First-principles data

formula  theory  remark  thermal conductivity at 100 K from Allen-Feldman theory [W/m-K]  thermal conductivity at 150 K from Allen-Feldman theory [W/m-K]  thermal conductivity at 200 K from Allen-Feldman theory [W/m-K]  thermal conductivity at 250 K from Allen-Feldman theory [W/m-K]  thermal conductivity at 400 K from Allen-Feldman theory [W/m-K]  thermal conductivity at 500 K from Allen-Feldman theory [W/m-K]
a-HfO<sub>2</sub>–TiO<sub>2</sub> (60 mol% HfO<sub>2</sub>, 40 mol% TiO<sub>2</sub>)  r²SCAN+rVV10  a learned potential made the glass; this method failed its lab check; its conductivities tend to be low  0.400  0.576  0.712  0.813  0.978  1.03